crystal & case & method & remark & result \\
\hline
the aqueous cleavage of the Si-N bond of SiCl(OH)2-NHSiH3 (a cluster model of nitride with leftover Cl) by HF2⁻ with NH4⁺ & 3 further explicit waters, etchant at 1 mol/L, its parts already together, associative path & LC-ωPBE-D3(BJ)/SMD//B3LYP-D4 & this method missed its lab check; the change with temperature is unreliable; ωB97M-V's Si-N barriers are far below those from measured etch rates & log10 of the per-bond transition state theory rate in s⁻¹ at 80 °C with 1 M preformed etchant complex 4.2 \\
In-Ga-Zn oxide (amorphous, 5:1:6 metal atomic ratio) & O atom (neighbours Zn at 2.00 Å (which has 5 O), In at 2.11 Å (6 O), In at 2.15 Å (5 O), In at 2.28 Å (6 O)), quenched, defect-free, sample ID 5 & r2SCAN ΔSCF & not checked against measurements; a learned potential made the glass & O 1s core-level shift (CLS) from the mean O binding energy in the pristine film -0.40 eV \\
(110) face of alpha-PdCl$_2$ & reaction Pd(THF)* + THF(g) → Pd(THF)2* at a top Pd atom (originally bonded to 4 Cl), cell area 1.55 nm² & r2SCAN+rVV10 & not checked against measurements; a state may be metastable & reaction energy for uptake of the ligand -0.70 eV \\
reaction Ti(N(CH3)2)3Cp(g) + 2 SiH3CH3(g) → TiSi2(s) + 3 CH3NCH2(g) + 7/3 CH3CCH(g) + 16/3 H2(g) & - & RPBE//rev-vdW-DF2 & this method missed its lab check, putting depositions too far uphill & reaction energy (electronic) 7.51 eV; free energy of reaction, ΔG$_r$, at 200 °C and a partial pressure of 1 bar for each gas 1.48 eV; free energy of reaction, ΔG$_r$, at 300 °C and a partial pressure of 1 bar for each gas 0.42 eV; free energy of reaction, ΔG$_r$, at 400 °C and a partial pressure of 1 bar for each gas -0.65 eV \\